First-principles data

Task: estimate the HSE06 with spin-orbit coupling where it matters, over all directions result for calcite-type BGaO3.
Answer: mean electron mass 0.59 m_e